First-principles data

ordered Hf0.75Zr0.25Zn2 [P3m1, #156] / DFT-r2SCAN / states at Fermi level with spin-orbit coupling: 0.41 per eV per atom / cohesive energy with spin-orbit coupling: 3.25 eV/atom
ZrGeTe4 [Cmc2_1, #36] / r2SCAN+rVV10 / bulk over shear modulus: 1.42 / longitudinal sound speed: 2.97 km/s / transverse sound speed: 1.79 km/s / mean sound speed: 1.98 km/s / Debye temperature: 190 K / minimum lattice thermal conductivity: 0.38 W/(m K)
BiMgF6 [P-31c] / DFT-r2SCAN / energy of formation: -2.76 eV per atom
RbKBe2Cl6 [C2/c, #15] / r2SCAN+rVV10 shifted to the HSE06 gap / onset of direct absorption at 1 per μm: 7.20 eV / theoretical onset above band gap: 0.40 eV / onset of direct absorption at 10 per μm: 7.76 eV / direct absorption at 589 nm: 0.00 per μm / efficiency of an ideal solar cell 0.5 μm thick by direct absorption: 0.0 %
C18H26N4NiO4 [P-1] / r2SCAN+rVV10 / field gradient Vzz (Ni): -7.52 ×10²¹ V/m² / field gradient's asymmetry (Ni): 0.56 / quadrupole coupling size (Ni): 29.5 MHz / highest NQR line (Ni): 15.5 MHz
Ru4Al3P [Pmmm, #47] / DFT-r2SCAN / energy of formation: -0.70 eV per atom
La2ZnRhO6 [R-3, #148] / DFT-r2SCAN / site moments (Rh): 0.52 μB
Cu6Au3Zn [P2_1/m, #11] / DFT-r2SCAN / nearest neighbours (Cu–Cu): 2.50 Å / nearest neighbours (Cu–Zn): 2.58 Å / nearest neighbours (Cu–Au): 2.60 Å
Cu2ZrSe2S [C2/m, #12] / r2SCAN shifted to the HSE06 gap / refractive index at 589 nm (along b): 3.40 / refractive index at 589 nm (at 16° from a): 3.47 / refractive index at 589 nm (at 23° from c): 3.95
CeAmCl6 [P-6, #174] / r2SCAN+U / energy above hull: 1 meV/atom / density: 4.78 g/cm³
SrCuSbOSe2 [P2_1/m, #11] / DFT-r2SCAN / volume: 21.2 Å³ per atom
Fe(SO4)F [P-1] / r2SCAN+U shifted to the HSE06 gap / refractive index at long wavelengths: 1.75 / electronic permittivity: 3.07 / refractive index at 589 nm: 1.80 / birefringence at long wavelengths: 0.061 / birefringence at 589 nm: 0.084 / Abbe number: 19
C15HF11N2O2 [Cmc2_1, #36] / r2SCAN+rVV10 / energy of formation: -0.76 eV per atom
BaPd4Bi12 [Im-3, #204] / r2SCAN+rVV10 / shear modulus: 18.7 GPa / Young's modulus: 51.4 GPa / Poisson ratio: 0.38 / density: 10.4 g/cm³ / hydrostatic bulk modulus: 68.8 GPa / universal anisotropy index: 1.1
MgPt5 [Cmmm, #65] / DFT-r2SCAN / elastic constant (C11): 313 GPa / elastic constant (C12): 170 GPa / elastic constant (C13): 192 GPa / elastic constant (C22): 311 GPa / elastic constant (C23): 188 GPa / elastic constant (C33): 312 GPa
Cu7Ge3 [C2/m, #12] / DFT-r2SCAN / permittivity at 633 nm (ε1): -15 / permittivity at 633 nm (ε2): 16
CaBi(AsO4)2 [I-4, #82] / DFT-r2SCAN / reflectance (450 nm): 10 % / reflectance (550 nm): 10 % / reflectance (633 nm): 10 % / reflectance (650 nm): 9 %
LiInUSe3 [P2_1/m, #11] / r2SCAN+rVV10 / net moment: 0.00 μB per atom
MgTiPt2Bi2 [I-42d, #122] / DFT-r2SCAN / states at the Fermi level per eV per atom of its element (Ti 3d): 0.14 / states at the Fermi level per eV per atom of its element (Pt 5d): 0.007 / states at the Fermi level per eV per atom of its element (Bi 6s): 0.003 / states at the Fermi level per eV per atom of its element (Bi 6p): 0.011
L12 Pd3Cu / DFT-r2SCAN / shear modulus: 53.0 GPa / Young's modulus: 145 GPa / Poisson ratio: 0.37 / density: 11.3 g/cm³ / hydrostatic bulk modulus: 180 GPa / universal anisotropy index: 0.98
Ca5Cr3O12Cl [P6_3, #173] / r2SCAN+U shifted to the HSE06 gap / refractive index at long wavelengths: 1.90 / electronic permittivity: 3.62 / refractive index at 589 nm: 1.96 / birefringence at long wavelengths: 0.009 / birefringence at 589 nm: 0.026 / onset of direct absorption at 1 per μm: 2.40 eV
LaAsSe [Pnma] / r2SCAN+rVV10 / quadrupole coupling size (As): 250 MHz / highest NQR line (As): 127 MHz / field gradient Vzz (Se): -2.80 ×10²¹ V/m² / field gradient's asymmetry (Se): 0.79
La2Ag4Zn3Ga [P-4m2, #115] / DFT-r2SCAN / states at the Fermi level: 0.68 per eV per atom
NaAlTe2 [I4/mcm] / r2SCAN+rVV10 / distance to the next valence band: 0.27 eV